## Au6RhZr2 (space group C2/m)
OFR2 results
remark: doubtful: it includes the strain energy of another functional's geometry
formation energy per atom: -0.5 eV per atom

## Pt6SiY2 (space group R-3m)
DFT (r2SCAN) results
formation energy per atom: -1.2 eV per atom